DFT results

Formula, Symmetry, Method, Distance to the next valence band [eV]
trigonal As₂K₂S₆Sn, P3̄, r2SCAN+rVV10, 0.14